First-principles data

Within GW (G0W0@r2SCAN), LiGaS$_{2}$ (I$\bar{4}$2d) is found to have a computed direct gap E$_{g}$,dir of 4.884 eV. Experimentally, LiGaS2 (Pna21) has a band gap of 4.15 eV.
Within PET-MAD-S 1.6+D3(BJ) (machine-learned potential), SrCu$_{2}$SiSSe$_{3}$ (P1) is found to have a mean atomic volume of 21.9 A^3/atom.
Within r2SCAN meta-GGA, Rb2InScS4 (P-3m1) is found to have a mean atomic volume of 24.8 A^3/atom.
Co4As4SeS3 (R3) was studied in TASK, where its electron effective mass m* equals 3.19 mₑ.